First-principles data

AuSn (Pnma, No. 62)
functional: GGA-PBEsol
density of states within about 0.4 eV of the Fermi level: 0.408 states/eV per atom

Ga₃P₂As (P6₃mc, No. 186)
functional: r²SCAN
lattice constant a: 3.893 Å
lattice constant c: 19.26 Å

AsP (C2/m), sheet, 5 layers
functional: vdW-DF
density of states within about 0.2 eV of the Fermi level: 0.099 states/eV per atom

Ti3WGeSi7 (P2), neutral Ge-on-Si antisite (site 7 of 7), 36-atom cell
functional: HSE
density of states within about 0.4 eV of the Fermi level: 0.228 states/eV per atom

NiCuZnAl (P4mm, No. 99), Al-site Sn, 1/8 substitution
functional: r²SCAN
substitution energy: 1.62 eV

Sr₃AuSn₃ (P-1, No. 2), neutral Sn vacancy defect (next to 2 Sn), 28 atoms per supercell
functional: r²SCAN
largest shift of a host atom: 0.152 Å

CoNi₃(10-10) slab (R-3m, No. 166), thickness t = 6.4 Å
functional: HSE
remark: doubtful: it includes the strain energy of another functional's geometry
surface energy: 1.56 J/m2

HfZrVS₆ (P312, No. 149)
functional: HISS
remark: doubtful: the cells may be in different spin or electronic states, so their differences needn't come from the stated change
largest spin moment on one atom: 1.732 μB

RbLiSnCl₆(11-20) slab (P312, No. 149), thickness t = 6.5 Å
functional: HSE12
computed smallest direct gap: 4.855 eV

ScFe2GeC (Cmcm)
functional: HSE
density of states within about 0.4 eV of the Fermi level: 0.281 states/eV per atom
spin polarisation near the Fermi level: 5.53 %
largest spin moment on one atom: 2.697 μB

Rh₄NiZn(010) slab (C2/m, No. 12), thickness t = 15.7 Å
functional: vdW-DF3-opt2
surface energy: 2.79 J/m2

PbSrHfS₄ (Cmmm, No. 65)
functional: r²SCAN+SOC
remark: doubtful
electron effective mass: 0.27 m_e

Fe₇PtNi₆ (P4/mmm, No. 123), Fe-site Co (site 1 of 4), 7.14% Co doping
functional: optPBE-vdW
density of states within about 0.4 eV of the Fermi level: 0.827 states/eV per atom
spin polarisation near the Fermi level: -36.60 %
net spin moment of the cell: 43.77 μB
largest spin moment on one atom: 2.740 μB

ScRuPtSn (I-4m2)
functional: MS1
density of states within about 0.4 eV of the Fermi level: 0.261 states/eV per atom

Sc₃FeC₄ (Immm, No. 71)
functional: r²SCAN+rVV10
magnetic moment: 0.22 μB/atom

anti-CdI2-type dititanium monoxide, Ti-site Re, 1/18 substitution
functional: HSE
substitution energy: 2.72 eV